{"formula": "ordered Rb0.5K0.5F3", "sg": "I422", "xc": "r2SCAN+rVV10", "ΔE_f [eV atom⁻¹]": -1.6}
{"formula": "AgSeF5", "sg": "Fmm2", "xc": "rev-vdW-DF2", "ΔE_f [eV atom⁻¹]": -1.5}
{"formula": "YGaTeO6", "sg": "P312", "xc": "r2SCAN", "electron band mass [m_e]": 0.50}
{"formula": "NbLi5O5", "sg": "C2/m", "xc": "HSE06", "computed smallest direct gap [eV]": 4.77}